SrTaSO7 in No. 2
functional: r2SCAN
remark: the magnetic order is undecided
net spin moment: 0.05 μB per atom

MnGeSi2N5 in Cm
functional: r²SCAN+rVV10
net spin moment: 0.00 μB per atom

V2Se9 in C2/c
functional: r²SCAN+rVV10
net spin moment: 0.00 μB per atom

chalcopyrite AgInS2
functional: r2SCAN
net spin moment: 0.00 μB per atom

Zn3O2(CO3) in No. 1
functional: r²SCAN+rVV10
net spin moment: 0.00 μB per atom

Rh5AuC4 in No. 143
functional: r2SCAN
remark: the magnetic order is undecided
net spin moment: 0.04 μB per atom

SrFeVO5 in No. 15
functional: r²SCAN+U
net spin moment: 0.00 μB per atom

FePt in Imma
functional: r2SCAN
net spin moment: 1.75 μB per atom
measured: FePt (L1_0, P4/mmm): saturation moment per atom = 1.7 μB (approximate value, magnetometry)

Fe11Mo6O32 in P-42m
functional: r²SCAN+U
remark: the magnetic order is undecided
net spin moment: 0.24 μB per atom

V(AsO4)F in No. 33
functional: r²SCAN+U+rVV10
net spin moment: 0.14 μB per atom

Mn2CrS3 in No. 15
functional: HSE06
net spin moment: 0.00 μB per atom

CaCdVO3Te in No. 4
functional: r2SCAN
remark: the magnetic order is undecided
net spin moment: 0.14 μB per atom

BiTeF in No. 156
functional: r2SCAN
net spin moment: 0.00 μB per atom

Li6LaAs3 in No. 62
functional: r2SCAN
net spin moment: 0.00 μB per atom

Mg2SnPBr3 in No. 11
functional: r²SCAN+rVV10
net spin moment: 0.00 μB per atom

LaYIrO5 in No. 12
functional: HSE06
remark: the magnetic order is undecided
net spin moment: 0.12 μB per atom